Calculated properties

B1 Co1 Nb1 (Pmmn) by r²SCAN → ΔEf -0.55 eV atom⁻¹
Nb3Pd4C3 (I4/mmm) by r²SCAN → cell volume per atom 13.0 Å³/atom